DFT results

[DFT-LDA] monoclinic As2Te3, cadmium substituting for tellurium (Cd_{Te}) (site 3 of 3), 1 of 18 replaced (remark: doubtful: it includes the strain energy of another functional's geometry): substitution energy = 0.80 eV
[rev-vdW-DF2] Nb-W compound Nb5W3 (P4/mmm), (110) facet, 6.8 Å thin film: work function = 4.79 eV
[HSE] La-Ag-Ga compound LaAgGa2 (Cmcm): transverse speed of sound in a polycrystal = 2.396 km/s, elastic Debye temperature = 283.8 K
[PBEsol+D3(BJ)] ordered BiSbSe0.5Te2.5 (C2/m), neutral antimony on the tellurium site (Sb_{Te}) (next to 3 Bi), 40-atom host supercell, chemical potentials taken from the elemental phases (remark: doubtful: it includes the strain energy of another functional's geometry): formation energy = 1.01 eV
[GGA-PBEsol] infinite-layer SrCuO2, cerium substituting for strontium (Ce_{Sr}), 1 of 8 replaced (remark: doubtful): density of states within about 0.4 eV of the Fermi level = 0.238 states/eV per atom
[r²SCAN] Sc5Cu4Al (P4/mmm), (110) surface, 9.1 Å film: surface energy = 1.41 J/m2
[PET-OMat-S (machine-learned potential)] OsSbTe(110) (P21/c), 8.9 Å thin film: surface energy = 1.35 J/m2
[r²SCAN] Nb3B4 (niobium boride) (C2/m), vanadium substituting for niobium (7-fold site), 1 of 15 replaced: density of states within about 0.4 eV of the Fermi level = 0.298 states/eV per atom
[HSE] Ca3GaN (Pm-3m), P substituting for N, 1 in 7 (remark: doubtful: the average over energy may be far from the value at the Fermi level itself, and can even change the other way): density of states within about 0.4 eV of the Fermi level = 0.506 states/eV per atom
[HSE] Sr2SnS3 (strontium tin sulfide) (C2/c), (001) facet, 4.0 Å thin film: computed band gap = 1.56 eV
[HSE] CaLa2Cu4Si4 (calcium lanthanum copper silicide) (Immm), neutral lanthanum on the copper site (La_{Cu}) (4-fold site), supercell of 33 atoms: density of states within about 0.4 eV of the Fermi level = 0.363 states/eV per atom
[HSE] diaspore-type HGaO2: computed band gap = 5.45 eV [measured: HGaO2 (α, orthorhombic, Pnma): optical gap 5.27 eV (direct allowed, sol-gel film on quartz annealed at 300 C, UV-VIS absorption)]